{"formula": "Na₂P", "sg": "No. 187", "case": "(0001) facet", "xc": "RPBE", "adsorption energy of atomic hydrogen at the GGA-RPBE level [eV]": -0.12, "E_ads of OH (RPBE) [eV]": -0.14, "RPBE adsorption energy difference ΔE_H − ΔE_OH [eV]": 0.02}
{"formula": "Cu₂Pt₅Si", "sg": "No. 55", "case": "(201) facet, slab: large", "xc": "RPBE", "adsorption energy of atomic hydrogen at the GGA-RPBE level [eV]": -0.38, "adsorption energy of atomic sulfur at the GGA-RPBE level [eV]": -1.17, "DFT-RPBE ΔΔE_ads(H − S) [eV]": 0.79}
{"formula": "ThBi₂₄Pb₃Te₁₂Se₁₂S₄", "sg": "No. 8", "case": "(001) facet", "xc": "RPBE", "adsorption energy of atomic hydrogen at the GGA-RPBE level [eV]": 0.66}
{"formula": "RuNi₂Si₆", "sg": "No. 164", "case": "(011̄1) facet, slab: large", "xc": "RPBE", "adsorption energy of atomic hydrogen at the GGA-RPBE level [eV]": -0.26, "E_ads of CO (RPBE) [eV]": -1.17, "RPBE adsorption energy difference ΔE_H − ΔE_CO [eV]": 0.91}
{"formula": "V₂₄Si₂₄SbAs₂₂Te", "sg": "No. 99", "case": "(001) facet", "xc": "RPBE", "adsorption energy of atomic hydrogen at the GGA-RPBE level [eV]": 0.03, "E_ads of OH (RPBE) [eV]": 0.35, "RPBE adsorption energy difference ΔE_H − ΔE_OH [eV]": -0.33}
{"formula": "Co₅Si₃", "sg": "No. 55", "case": "(041) facet, slab: large", "xc": "RPBE", "adsorption energy of atomic hydrogen at the GGA-RPBE level [eV]": -0.61}
{"formula": "NiIn3", "sg": "Cm", "case": "(001) surface", "xc": "RPBE", "remark": "relaxed again to a volume 8% larger than its try's", "adsorption energy of atomic hydrogen at the GGA-RPBE level [eV]": -0.03}
{"formula": "CdHg₅Nb₃Ta₁₈Ti₃", "sg": "No. 35", "case": "(001) facet", "xc": "RPBE", "adsorption energy of atomic hydrogen at the GGA-RPBE level [eV]": 0.01, "E_ads of OH (RPBE) [eV]": 0.00, "RPBE adsorption energy difference ΔE_H − ΔE_OH [eV]": 0.01}
{"formula": "AgReTe4", "sg": "P21/c", "case": "(100) surface, slab: large", "xc": "RPBE", "adsorption energy of atomic hydrogen at the GGA-RPBE level [eV]": 0.31, "adsorption energy of atomic chlorine at the GGA-RPBE level [eV]": -0.19, "DFT-RPBE ΔΔE_ads(H − Cl) [eV]": 0.50}
{"formula": "TiScN₂", "sg": "No. 166", "case": "(101̄4) facet", "xc": "RPBE", "adsorption energy of atomic hydrogen at the GGA-RPBE level [eV]": 0.57, "E_ads of OH (RPBE) [eV]": -0.68, "RPBE adsorption energy difference ΔE_H − ΔE_OH [eV]": 1.25}
{"formula": "In₃Au₇Pd₈", "sg": "No. 38", "case": "(119) facet", "xc": "RPBE", "adsorption energy of atomic hydrogen at the GGA-RPBE level [eV]": -0.26}
{"formula": "Ga₆CuNi₂Co", "sg": "No. 156", "xc": "RPBE", "adsorption energy of atomic hydrogen at the GGA-RPBE level [eV]": -0.18, "E_ads of OH (RPBE) [eV]": 0.02, "RPBE adsorption energy difference ΔE_H − ΔE_OH [eV]": -0.20}
{"formula": "Ni5Ge3", "sg": "C2/c", "case": "(30-1) surface", "xc": "RPBE", "adsorption energy of atomic hydrogen at the GGA-RPBE level [eV]": -0.52, "adsorption energy of atomic sulfur at the GGA-RPBE level [eV]": -1.10, "DFT-RPBE ΔΔE_ads(H − S) [eV]": 0.58}
{"formula": "Ga₅IrReSi", "sg": "No. 12", "case": "slab: large", "xc": "RPBE", "adsorption energy of atomic hydrogen at the GGA-RPBE level [eV]": -0.59, "adsorption energy of atomic sulfur at the GGA-RPBE level [eV]": -1.28, "DFT-RPBE ΔΔE_ads(H − S) [eV]": 0.69}
{"formula": "ordered W₀.₂₅Mo₀.₇₅N", "sg": "No. 36", "case": "(010) facet, slab: large", "xc": "RPBE", "adsorption energy of atomic hydrogen at the GGA-RPBE level [eV]": -0.63, "adsorption energy of atomic nitrogen at the GGA-RPBE level [eV]": 0.74, "DFT-RPBE ΔΔE_ads(H − N) [eV]": -1.36}
{"formula": "UAuSn", "sg": "P63mc", "case": "(10-12) surface", "xc": "RPBE", "adsorption energy of atomic hydrogen at the GGA-RPBE level [eV]": -0.11, "E_ads of CO (RPBE) [eV]": -0.72, "RPBE adsorption energy difference ΔE_H − ΔE_CO [eV]": 0.60}